formula; case; method; remark; result
adsorbed CO on the Si/Ti-terminated (0001) surface of Ti₅Si₃; 1.44 nm² cell; rev-vdW-DF2; "not checked against measurements; the program warned about an electronic state"; coverage-averaged adsorption energy at 0.7/nm², per adsorbate, negative when stable -2.62 eV
an adlayer of NH3 on Al/Ru-terminated RuAl(110); 1.01 nm² cell; r2SCAN+rVV10//rev-vdW-DF2; "not checked against measurements; at best metastable in rev-vdW-DF2; the slab's lower magnetic state isn't used"; coverage-averaged adsorption energy at 6.9/nm², per adsorbate, negative when stable -0.70 eV
adlayer of tmeda on Al-terminated NiAl(100); 1.49 nm² cell, tmeda: tetramethylethylenediamine; r2SCAN+rVV10//rev-vdW-DF2; "not checked against measurements; lies above a mixture of thinner and denser layers in rev-vdW-DF2"; coverage-averaged adsorption energy at 2.0/nm², per adsorbate, negative when stable -1.39 eV